According to PET-OMat-S (machine-learned potential), Co₄HfAs₂ (P4₂/mnm) has a G_Hill of 74.71 GPa, a VRH Young's modulus of 196.4 GPa, an elastic stiffness coefficient c11 of 234.9 GPa, an elastic stiffness coefficient c12 of 152.2 GPa, an elastic stiffness coefficient c13 of 130.5 GPa and an elastic stiffness coefficient c33 of 294.4 GPa.
According to HSE06, the In₆Zr₅Hf (001) surface (Immm) (13.2 Å thin film) has a WF of 3.94 eV.
At the MACE-MPA-0 (machine-learned potential) level, S incorporated on the O sublattice (S_O) in rhombohedral potassium metaniobate (R3m) (1 out of 21) shows a substitution energy of 3.65 eV.
At the r²SCAN level, Pd2AuAgSn4 (P-3m1) shows a near-Fermi-level density of states (DOS, window half-width ≈ 0.2 eV) of 0.345 states/eV per atom.
At the r²SCAN level, IrPtNi2Si4 (Pm) shows a near-Fermi-level density of states (DOS, window half-width ≈ 0.4 eV) of 0.248 states/eV per atom.
At the GGA-PBEsol level, the ZnPtSr (010) surface (Pnma) (6.7 Å thin film) shows a WF of 3.29 eV.
According to rVV10, RhWV₂ (P4/mmm) has a near-Fermi-level density of states (DOS, window half-width ≈ 0.2 eV) of 1.096 states/eV per atom.
At the WC level, the PdV₅ (110) surface (C2/m) (11.4 Å thin film) shows a WF of 3.31 eV.
According to WC, the Al₅PtRh₄ (110) surface (P4/mmm) (6.2 Å thin film) (remark: doubtful: it includes the strain energy of another functional's geometry) has a surface energy σ of 2.05 J/m².
At the vdW-DF2 level, the AlCu₂TeSe₂ (100) surface (Cmc2₁) (17.7 Å thin film) (remark: doubtful: it includes the strain energy of another functional's geometry) shows a surface energy σ of 0.36 J/m².
At the HSE06 level, a slab cut parallel to the (110) plane of Pt₂ZrSr (about 10 Å thick, orientation given in the ordered crystal's axes, with lanthanum in place of the outermost strontium) shows a calculated band gap E_g of 0.00 eV.
At the MACE-MPA-0 (machine-learned potential) level, Al₂Co₃Ti (P4/mmm) shows a volume per atom of 12.2 Å³ per atom.
At the r2SCAN+D3(BJ)-ATM level, Ir incorporated on the Sn sublattice (Ir_Sn) in Ca₂SnO₄ (dicalcium stannate) (Pbam) (1 out of 4) shows a total spin moment per cell of 1 Bohr magnetons and a highest spin magnetic moment among all atomic sites of 0.567 Bohr magnetons.
According to HSE06, CoTa₂Si₂ (C2/m) (remark: doubtful: it includes the strain energy of another functional's geometry) has an E_f of -0.58 eV/atom.
At the r2SCAN+rVV10 level, the (110) surface of Zr3Pd2In (P4/mmm) (6.6 Å film) shows a near-Fermi-level density of states (DOS, window half-width ≈ 0.2 eV) of 0.890 states/eV per atom.
At the HSE06 level, Pt₅PdW₂ (C222) (remark: doubtful: it includes the strain energy of another functional's geometry) shows a formation energy referenced to the I4/mmm phases of WPd₃ and WPt₃ of -13.42 meV per atom.